DFT results

1. NbOsSb (F-43m): DFT-PBEsol (remark: doubtful: the gap is so narrow that the bands may be inverted) hole mass (harmonic mean over directions) 0.525 m_e
2. Sc2InN3 (P-3m1, #164), at 4 GPa: GW (G₀W₀@PBE) theoretical band gap 2.05 eV
3. Rb2InScS4 (P2/m): DFT-PBEsol bulk modulus 49 GPa
4. BaYPd2P2 (P-3m1, #164): DFT-PBEsol resistivity times mean free path, ρλ (in the basal plane) 17.22 10⁻¹⁶ Ω m², resistivity times mean free path, ρλ (along c) 852.1 10⁻¹⁶ Ω m², Poisson's ratio (Hill average) 0.312, longitudinal speed of sound in a polycrystal 4.774 km/s, transverse speed of sound in a polycrystal 2.494 km/s, elastic Debye temperature 302.1 K
5. PdNiSi2 (P4/mmm, #123): HISS density of states within about 0.2 eV of the Fermi level 0.251 states/eV per atom, mean Fermi velocity 8.130 10⁵ m/s
6. KMgAgTe2 (I-4m2, #119): DFT-PBEsol elastic constant C13 12.28 GPa, elastic constant C33 41.34 GPa, elastic constant C44 4.29 GPa, Poisson's ratio (Hill average) 0.339, longitudinal speed of sound in a polycrystal 2.734 km/s, transverse speed of sound in a polycrystal 1.349 km/s
7. ZnGa3N4 (P-43m, #215): DFT-HSE06 formation energy -0.16 eV/atom
8. PtVTe3S (P3m1): v2-sregTM density of states within about 0.2 eV of the Fermi level 0.590 states/eV per atom, spin polarisation near the Fermi level 52.48 %, largest spin moment on one atom 1.794 μB